[DFT (r2SCAN)] TiNbPd4 [Pmmm]: Ti-3d N(EF) per eV per Ti atom = 1.17, Nb-4d N(EF) per eV per Nb atom = 1.27, Pd-4d N(EF) per eV per Pd atom = 0.24
[r2SCAN+rVV10] Mg2In4Bi3 [P-1]: In-5s N(EF) per eV per In atom = 0.11, In-5p N(EF) per eV per In atom = 0.33, Bi-6s N(EF) per eV per Bi atom = 0.032, Bi-6p N(EF) per eV per Bi atom = 0.46
[DFT (r2SCAN)] BaAg5 [P6/mmm]: Ba-5d N(EF) per eV per Ba atom = 1.22, Ag-4d N(EF) per eV per Ag atom = 0.067
[DFT (r2SCAN)] hexagonal nickel copper zinc boride Ni3Cu3Zn2B [P-62m]: Ni-3d N(EF) per eV per Ni atom = 0.60, Cu-3d N(EF) per eV per Cu atom = 0.096, Zn-3d N(EF) per eV per Zn atom = 0.009, B-2p N(EF) per eV per B atom = 0.25